## elementary step CH2OH* + * → CH2* + OH* on Ru(10-11)
rev-vdW-DF2 results
remark: not checked against measurements
reaction energy with each species adsorbed separately: -1.16 eV